{"formula": "DyAl", "sg": "Pm-3m", "case": "(110) surface, 5.0 Å film", "xc": "r2SCAN", "workfunction [eV]": 2.9}
{"formula": "tetragonal Fe4Pt4Ni", "sg": "I4/mmm, #139", "case": "(100) slab, 4.0 Å thick film", "xc": "PBEsol", "workfunction [eV]": 5.0}
{"formula": "tetragonal MgPd5Zn2", "sg": "I4/mmm, #139", "case": "(100) slab, 8.2 Å thick film", "xc": "BEEF-vdW", "workfunction [eV]": 4.6}
{"formula": "orthorhombic Pd3In", "sg": "Pmmn, #59", "case": "(100) slab, 4.6 Å thick film", "xc": "r2SCAN", "workfunction [eV]": 4.8}
{"formula": "SrMg2Cu2Sn2", "sg": "R-3m", "case": "(10-11) surface, 11.5 Å film", "xc": "TM", "workfunction [eV]": 4.1}
{"formula": "MgAuSb", "case": "(110) film, about 11 Å thick (on the ordered crystal's own axes), with Cd for the outermost Mg", "xc": "PBEsol", "workfunction [eV]": 4.5}
{"formula": "Cr2Rh5", "case": "(001) film, thickness ≈ 10 Å, indexed as {11-23} in the underlying hexagonal cell", "xc": "optB88-vdW", "workfunction [eV]": 4.4}
{"formula": "hexagonal V4AuSiC2", "sg": "P-6m2, #187", "case": "(11-20) slab, 7.3 Å thick film", "xc": "r2SCAN+SOC", "workfunction [eV]": 4.2}
{"formula": "Co3Pt2Ni4", "sg": "C2/m", "case": "(100) surface, 11.4 Å film", "xc": "HSE06", "workfunction [eV]": 4.4}
{"formula": "NbMo6", "sg": "R-3m", "case": "(0001) surface, 19.1 Å film", "xc": "LDA", "workfunction [eV]": 4.3}
{"formula": "tetragonal La2PdO2", "sg": "I4/mmm, #139", "case": "(100) slab, 9.9 Å thick film", "xc": "r2SCAN+D3(BJ)-ATM", "workfunction [eV]": 2.7}
{"formula": "Ti6Al2O", "case": "(0001) film, about 9 Å thick (on the ordered crystal's own axes), with Hf for the outermost Ti", "xc": "r2SCAN", "workfunction [eV]": 4.3}
{"formula": "tetragonal Co2Fe", "sg": "I4/mcm, #140", "case": "(101) slab, 8.6 Å thick film", "xc": "r2SCAN+rVV10", "workfunction [eV]": 4.1}
{"formula": "rhombohedral CrNbCN", "sg": "R3m, #160", "case": "(11-20) slab, 4.6 Å thick film", "xc": "PBEsol", "workfunction [eV]": 4.2}
{"formula": "cubic Mn3Rh", "sg": "Pm-3m, #221", "case": "(111) slab, 4.1 Å thick film", "xc": "r2SCAN", "workfunction [eV]": 5.0}
{"formula": "orthorhombic V11Pt", "sg": "Immm, #71", "case": "(001) slab, 18.7 Å thick film", "xc": "HSEsol", "workfunction [eV]": 4.9}